Computed values

## Al-site P at the commensurate Al3Sc(111)/TaN(0001) heterointerface, with TaN in the WC structure type and Ta-terminated, most stable site, one solute atom per 0.87 nm², matched at 1:4 surface cells, rotated by 0°, TaN strained by -1.6% and -1.6%
DFT (r2SCAN) results
remark: an idealized interface, with no sites tried inside the TaN
distance from the P solute to the nearest Ta atom: 2.61 Å
distance from the P solute to the nearest Al atom: 2.81 Å
distance from the P solute to the nearest Sc atom: 2.83 Å
distance from the P solute to the nearest N atom: 3.52 Å
V_Vor(P solute): 17.3 Å³